Calculated properties

In₂GaAlS₆ (Cm, no. 8), +3% biaxial strain in the (010) plane / DFT (PBEsol) / distance from indium to the furthest atom in its first coordination sphere 2.961 Å / perpendicular strain ε_⊥ along the (010) normal -0.809 %
LuScTi2O7 (C2/m) / DFT (PBE) (remark: doubtful: it includes the strain energy of another functional's geometry) / formation energy from the elements -3.32 eV per atom